First-principles data

DFT-r2SCAN predicts that the Mg/Ga2AsSb(001) metal-semiconductor junction has an interfacial energy γ of -0.18 J/m^2.
r²SCAN with HSE06 band edges predicts that the Ta3Au/c-BN(110) metal-semiconductor junction (remark: this method failed its lab check) has an electron Schottky barrier of 3.03 eV and a hole Schottky barrier of 2.75 eV.
DFT-r2SCAN gives the LuSi/3C-SiC(110) metal-semiconductor junction an interfacial energy γ of 2.13 J/m^2.
r²SCAN+rVV10 predicts that a tetragonal Ba4As2O(110)/orthorhombic GeS(100) stack has a W_sep of 0.42 J/m^2, a shortest nearest-neighbor distance across the interface of 3.29 Å and an interfacial dipole energy of -1.48 eV.
r²SCAN with HSE06 band edges predicts that the RuB2/InP(001) metal-semiconductor junction (remark: this method failed its lab check) has an electron Schottky barrier of 0.39 eV and a hole Schottky barrier of 0.95 eV.
r²SCAN+rVV10 gives a tetragonal AlGaAs2(112) [zincblende (110)]/hexagonal WS2(0001) stack a W_sep of 0.25 J/m^2, a shortest nearest-neighbor distance across the interface of 3.39 Å and an interfacial dipole energy of -0.03 eV.
r²SCAN+rVV10 with HSE06 band edges predicts that monoclinic Nb6C5(110)/monoclinic GeS2(001) (remark: this method failed a lab check: a barrier's change between two metals on one substrate) has an electron Schottky barrier of 1.62 eV and a hole Schottky barrier of 1.84 eV.
r²SCAN+rVV10 predicts that a ferroelectric orthorhombic HfO2(100)/orthorhombic NiSi(001) stack (remark: an idealized interface; this method failed its lab check) has a reciprocal of the frozen-ion interface capacitance per unit area of 0.4 m²/F and a ΔEOT (frozen ions) of 0.1 Å.
r²SCAN+rVV10 predicts that F-43m GaSb(110) on P-4m2 CdZnTe2(100) [zincblende (110)], fit 3 (remark: this method missed its lab check) has a VBO (GaSb relative to CdZnTe2) of 0.67 eV and a CBO (GaSb relative to CdZnTe2) of -0.16 eV.
r²SCAN+rVV10 gives I4/mmm NbGa3(001) on Cm B4C(010) (remark: this method failed a lab check: work of separation) a W_sep of 3.42 J/m^2.
r²SCAN with HSE06 band edges gives the Yb3Si5/Ge(110) metal-semiconductor junction an electron Schottky barrier of 0.63 eV and a hole Schottky barrier of 0.03 eV.
dielectric-dependent PBE0 predicts that the amorphous AlLaO3/GaN heterojunction (remark: a learned potential made the glass) has a calculated band-gap energy of the gate insulator of 6.150 eV.